Calculated properties

1. CsKHfF6 (P3m1): WC bulk modulus 28 GPa
2. alpha-Ge₃N₄, (0001)-plane biaxial strain: -2.4%, cell clamped out of plane: PET-OMAD-S (machine-learned potential) energy relative to the unstrained cell 18.98 meV/atom, mean in-plane stress, positive in tension -10.59 GPa